Computed values

formula; case; method; remark; stable charge state across the Si0.5Ge0.5 band gap [e]
O interstitial at the SiO2/Si0.5Ge0.5(001) interface (Si0.5Ge0.5 strained to Si); 1.7 Å into the Si0.5Ge0.5 from interface 1, 2 Si neighbours at charge 0, 3 Si at charge -2; r2SCAN; "one site in one model; shallow levels aren't counted"; 0.00